Computed values

| Crystal | Space group | Method | Mean distance from Ba to its 14 nearest neighbours [Å] | Mean distance from Sr to its 14 nearest neighbours [Å] |
|---|---|---|---|---|
| BaCa₂Sn₄SrZn₄ | C2/m | DFT (PBEsol) | 3.675 | 3.677 |